Crystal, Functional, Remark, Formation energy with NH3(g) and H2(g) as reference states [eV]
adsorbed N atom on Co(0001), RPBE//rev-vdW-DF2, the same calculation in rev-vdW-DF2 missed its lab check, 0.83